Cs2RuBrCl5 (space group I4mm) was studied in r2SCAN (remark: doubtful: the reference from which the result counts may be unsound), where its ΔH_mix relative to Cs2RuBr6 (Fm-3m) and Cs2RuCl6 (Fm-3m) equals -2.301 meV per atom.